First-principles data

| Crystal | Case | Functional | Remark | C_Q(¹⁷O) [MHz] | Quadrupolar asymmetry |
|---|---|---|---|---|---|
| non-crystalline InGaZnO₄ | O atom (bonded to 1 In and 3 Zn at 1.97 to 2.09 Å), no defects, quench #1 | DFT (r2SCAN) | such values missed their lab check; a learned potential made the glass; the sign means little, as η is near 1 | -2.14 | 1 |